Calculated properties

1. HfZr2SiO8 [P-42m]: MACE-MPA-0 (machine-learned potential) lowest optical phonon at the zone centre (negative if imaginary) 79.04 cm⁻¹
2. ScGaTe3 [Cmc21]: r²SCAN+D3(BJ) lowest optical phonon at the zone centre (negative if imaginary) 34.37 cm⁻¹
3. Ca2HgNSb [P4/mmm]: PET-MAD-S 1.6 (machine-learned potential) lowest optical phonon at the zone centre (negative if imaginary) 37.76 cm⁻¹
4. AgCuSb2 [Amm2]: GGA-PBEsol lowest optical phonon at the zone centre (negative if imaginary) 64.70 cm⁻¹, electron-phonon coupling constant λ 0.408, electrons' mean free path at 300 K 10.62 nm
5. In3AlPAs3 [R3m], +3% uniaxial strain along [1-100]: HSE06 lowest optical phonon at the zone centre (negative if imaginary) 39.58 cm⁻¹
6. InAl2SbAs2 [Cm]: PET-OMat-S (machine-learned potential) lowest optical phonon at the zone centre (negative if imaginary) 59.47 cm⁻¹, mean lattice thermal conductivity at 300 K 16.31 W/(m K), mean lattice thermal conductivity at 300 K with a single isotope of each element 16.40 W/(m K)
7. SrAgBi [I4_1md], at 2 GPa: MACE-MPA-0 (machine-learned potential) lowest optical phonon at the zone centre (negative if imaginary) 32.62 cm⁻¹
8. Pb3SnO6 [R-3]: LDA lowest optical phonon at the zone centre (negative if imaginary) 73.58 cm⁻¹
9. Ba2SH2 [P-3m1]: GGA-PBEsol lowest optical phonon at the zone centre (negative if imaginary) 71.90 cm⁻¹, mean electronic relative permittivity 4.392, long-wavelength refractive index (mean over directions) 2.096, birefringence (extraordinary less ordinary index) 0.014
10. TaRh2 [Cmmm], biaxial ε∥ = -0.8%, (001) plane: PET-OMAD-S (machine-learned potential) lowest optical phonon at the zone centre (negative if imaginary) 89.30 cm⁻¹
11. CuAu-ordered In0.5Ga0.5Sb: GGA-PBEsol lowest optical phonon at the zone centre (negative if imaginary) 42.14 cm⁻¹, mean lattice thermal conductivity at 300 K 12.23 W/(m K), lattice thermal conductivity across the c axis at 300 K 12.49 W/(m K), lattice thermal conductivity along the c axis at 300 K 11.70 W/(m K), mean lattice thermal conductivity at 300 K with a single isotope of each element 12.33 W/(m K); vs experimental value: In0.5Ga0.5Sb (alloy, F-43m): thermal conductivity 0.053 W/(cm K) (polycrystal, 300 K)
12. C15 TaV2 [Fd-3m], -2% uniaxial strain along [110]: PET-OMat-S (machine-learned potential) lowest optical phonon at the zone centre (negative if imaginary) 146.0 cm⁻¹
13. W4Pt [R-3m]: GGA-PBEsol lowest optical phonon at the zone centre (negative if imaginary) 82.50 cm⁻¹, resistivity from phonons at 300 K (in the basal plane) 55.93 μΩ cm, resistivity from phonons at 300 K (along c) 31.77 μΩ cm, electron-phonon coupling constant λ 0.854, electrons' mean free path at 300 K 2.426 nm
14. RhAlCu6 [P4/mmm]: GGA-PBEsol lowest optical phonon at the zone centre (negative if imaginary) 130.1 cm⁻¹, resistivity from phonons at 300 K (in the basal plane) 6.138 μΩ cm, resistivity from phonons at 300 K (along c) 7.216 μΩ cm, electron-phonon coupling constant λ 0.128, electrons' mean free path at 300 K 23.08 nm
15. ordered CsLaS0.5Se1.5 [P3m1], biaxial ε∥ = +0.75%, (0001) plane: r²SCAN lowest optical phonon at the zone centre (negative if imaginary) 31.23 cm⁻¹, mean electronic relative permittivity 4.683, long-wavelength refractive index (mean over directions) 2.164, birefringence (extraordinary less ordinary index) -0.189
16. BeHg3Te4 [P-43m]: GGA-PBEsol lowest optical phonon at the zone centre (negative if imaginary) 18.47 cm⁻¹